a (100)-oriented AlMnCr surface [I4mm] (7.1-Å-thick slab) was studied in PBEsol (remark: doubtful), where its density of states within about 0.2 eV of the Fermi level equals 0.824 states/eV per atom, its spin polarisation near the Fermi level equals 29.82 % and its largest spin moment on one atom equals 3.110 μB. Within HSE06, a slab cut parallel to the (100) plane of Ni<sub>2</sub>BaSi (approx. thickness 10 Å, La instead of the outermost Ba) is found to have a density of states within about 0.2 eV of the Fermi level of 0.516 states/eV per atom. a (110)-oriented CsCl-type RuV surface (10.5-Å-thick slab) was studied in r2SCAN, where its density of states within about 0.2 eV of the Fermi level equals 1.123 states/eV per atom. a (0001)-oriented Pd<sub>2</sub>Mo surface [R-3m] (20.2-Å-thick slab) was studied in r2SCAN+rVV10, where its density of states within about 0.2 eV of the Fermi level equals 0.996 states/eV per atom. Within r2SCAN, GaNi<sub>2</sub>Hf [Fm-3m] is found to have a density of states within about 0.2 eV of the Fermi level of 0.661 states/eV per atom and a mean Fermi velocity of 3.730 10⁵ m/s. Ga<sub>4</sub>Co<sub>5</sub>Mg [P4/mmm] was studied in r2SCAN, where its density of states within about 0.2 eV of the Fermi level equals 0.336 states/eV per atom. a (001)-oriented NiMnGe surface [Pnma] (10.5-Å-thick slab) was studied in PBEsol, where its density of states within about 0.2 eV of the Fermi level equals 0.570 states/eV per atom, its spin polarisation near the Fermi level equals -18.63 % and its largest spin moment on one atom equals 3.474 μB. Within v2-sregTM, a (001)-oriented CrB-type YSi surface [Cmcm] (22.8-Å-thick slab) is found to have a density of states within about 0.2 eV of the Fermi level of 0.556 states/eV per atom.